Computed values

Formula; Space group; System; Theory; Remark; Result
P substitution for Al at the coincidence-lattice interface between NiAl(110) and O-terminated α-quartz SiO2(0001); -; solute replacing Al, d = 1.2 Å from the interface plane, solute density 1/1.74 nm⁻², coincidence cell 15:8, twist 30°, ε(SiO2) = 2.9%, 0.8%; r2SCAN; "not checked against measurements; an idealized interface, with no sites tried inside the SiO2; the partner has distorted"; segregation energy from a substitutional site in bulk NiAl (negative if bound) -0.97 eV
anatase TiO2 with 2 Hf for Ti in 8 formula units; -; one quasi-random cell, stress-free, space group C2/m, the ideal anatase cell's axes a ≤ b; PBEsol on r²SCAN+rVV10 geometries; "this method missed its lab check; functionals give different space groups"; "optical permittivity along a 6.17; optical permittivity along b 6.05; optical permittivity along c 5.57"
Ru2Al3; I4/mmm; DFT-r2SCAN optimised crystal structure; HSE06 + Boltzmann transport with a constant mean free path; not checked against measurements; "transverse orbital magnetoresistance Δρ/ρ (averaged over three axes, with field times mean free path at 100 T nm) 0.67 %; transverse orbital magnetoresistance Δρ/ρ (averaged over three axes, with field times mean free path at 1000 T nm) 25 %; longitudinal orbital magnetoresistance Δρ/ρ (averaged over three axes, with field times mean free path at 100 T nm) 0.14 %; longitudinal orbital magnetoresistance Δρ/ρ (averaged over three axes, with field times mean free path at 1000 T nm) 7.0 %"
hydroxylated (-111) surface of monoclinic ZrO2, with 4.5 bridging OH groups per nm²; -; reaction Mo(C6H6)2 → Mo(C6H6)* + C6H6, 10 Pa gas pressure, 1.33 nm² cell; transition-state theory on HSE06-D3(BJ)//r²SCAN+rVV10; "r2SCAN+rVV10 missed its lab check on sticking probabilities; a lower path may exist; a structure isn't fully relaxed; from a constrained structure, not a true saddle; with estimated vibrations"; log10 of the reaction probability per collision (250 °C) -16.5